At the r2SCAN level, Fe2CaB2O6 (I4/mcm) shows a net magnetization of 0.00 Bohr magnetons per atom.

According to PBEsol, RuNi6Al (P4/mmm) (+1.6% uniaxial strain along [110]) has a net magnetization of 0.40 Bohr magnetons per atom.

At the PBEsol+SOC level, Ni (I4/mmm) (remark: doubtful) shows a net magnetization of 0.57 Bohr magnetons per atom. In the lab, Ni (fcc, Fm-3m) shows a saturation moment per atom of 0.604 μB.

At the WC level, LaCrGe2 (Cmcm) (+2.25% shear strain between [100] and [001]) shows a net magnetization of 0.85 Bohr magnetons per atom.

According to HSE06, MnMgSeTe (Pm) has a net magnetization of 0.00 Bohr magnetons per atom.

At the HSE06 level, CuMnO2 (P-1) shows a net magnetization of 0.00 Bohr magnetons per atom.

According to r2SCAN, AlNiY3S7 (P63) (spins ferromagnetic) has a net magnetization of 0.17 Bohr magnetons per atom.

According to PBE, FeLi2Te2 (P-4m2) (spins alternating (110) planes) has a net magnetization of 0.00 Bohr magnetons per atom.

At the PBEsol level, CoSi (Pnma) shows a net magnetization of 0.11 Bohr magnetons per atom.

At the RPBE level, CrMnF4 (Cmmm) shows a net magnetization of 0.17 Bohr magnetons per atom.

At the PBE level, Co12Fe5Y2 (R-3m) shows a net magnetization of 1.54 Bohr magnetons per atom.

At the PBEsol level, NiPtCo2Fe2 (Amm2) shows a net magnetization of 1.59 Bohr magnetons per atom.

At the PBE+U level, LiLa4VO8 (Cmmm) shows a net magnetization of 0.00 Bohr magnetons per atom.

At the LDA level, SnCoCuAg (F-43m) (on the lattice of AgCuAuSn) shows a net magnetization of 0.18 Bohr magnetons per atom.

According to r2SCAN, SnMn2S4 (Cmmm) (+1.2% biaxial strain in the (001) plane) has a net magnetization of 0.00 Bohr magnetons per atom.

At the PBEsol level, Mn2ZnAl (P4/mmm) shows a net magnetization of 1.25 Bohr magnetons per atom.

At the PBE+U level, In6Ni3Eu (Pmmn) shows a net magnetization of 0.71 Bohr magnetons per atom.

At the WC level, MnRb2Te2 (Ibam) (at 8 GPa) shows a net magnetization of 1.00 Bohr magnetons per atom.

At the PBE level, NbVO4 (Cmmm) shows a net magnetization of 0.31 Bohr magnetons per atom.

At the PBE level, Fe3Li2TeO8 (P63mc) (+2.25% biaxial strain in the (0001) plane, other dimensions held) shows a net magnetization of 0.98 Bohr magnetons per atom.

At the WC level, FeTiCa2O6 (P4/mmm) shows a net magnetization of 0.33 Bohr magnetons per atom.

According to r2SCAN, Ba2CoAlO5 (Imma) has a net magnetization of 0.00 Bohr magnetons per atom.

According to LDA+U, Cu2CdPbO4 (P4mm) has a net magnetization of 0.00 Bohr magnetons per atom.

According to RPBE, a sheet of GaBiMnTe4 has a net magnetization of 0.65 Bohr magnetons per atom.